First-principles data

[optB88-vdW] CuS2 (Pnnm): average DOS within approximately ±0.2 eV of the Fermi level = 0.414 states/eV per atom
[LDA] tetragonal TiHfCP (No. 123): average DOS within approximately ±0.2 eV of the Fermi level = 0.372 states/eV per atom, average Fermi velocity = 5.833 10⁵ m/s
[vdW-DF-cx] tetragonal Ta2NbRu3 (No. 123): average DOS within approximately ±0.2 eV of the Fermi level = 0.731 states/eV per atom
[LDA] rhombohedral Ti2CO (No. 166): average DOS within approximately ±0.2 eV of the Fermi level = 0.397 states/eV per atom, average Fermi velocity = 5.132 10⁵ m/s